Crystal  Symmetry  System  Functional  Result
In2VPO8  #38  -  HSEsol  theoretical smallest valence-to-conduction band gap at the same k-point 4.678 eV
NbWS2Se2  #187  at 2 GPa  r2SCAN+rVV10  density of states within about 0.2 eV of the Fermi energy 0.441 states/eV per atom
CdHgSSe  Pmm2  +3.6% biaxial strain in the (001) plane, other dimensions held  MS2  strain-induced change in total energy 22.42 meV per atom; average in-plane normal stress (+ tensile, − compressive) 3.463 GPa
titanium niobium carbide (Ti7NbC4)  #160  under biaxial strain of +2.4% in the (10-10) plane, other dimensions fixed  GGA-PBE  theoretical bandgap 0.00 eV